{"compound": "C10H12N2O3S", "space_group": "P-1", "method": "r2SCAN+rVV10", "distance to the next valence band [eV]": 0.01}